Simulation summary

LAK on r²SCAN geometries predicts that the nearest metal to an H on metal at an O vacancy holding one H (charge +1) in amorphous InGaZnO4 (remark: such values missed their lab check; a learned potential made the glass; some sites include a lasting rearrangement of the glass) has a size of the quadrupole coupling C_Q of ⁷¹Ga (mean over 22 sites where that is Ga) of 14.4 MHz, a size of the quadrupole coupling C_Q of ⁷¹Ga (lowest of 22 sites where that is Ga) of 5.7 MHz, a size of the quadrupole coupling C_Q of ⁷¹Ga (highest of 22 sites where that is Ga) of 21.6 MHz, a scatter (1σ) of the size of the quadrupole coupling C_Q of ⁷¹Ga (over 22 sites where that is Ga) of 4.7 MHz, a size of the quadrupole coupling C_Q of ⁷¹Ga (mean over the 15 sites where it's bonded to 3 O and 1 H) of 12.9 MHz and a size of the quadrupole coupling C_Q of ⁷¹Ga (mean over the 7 sites where it's bonded to 4 O and 1 H) of 17.7 MHz.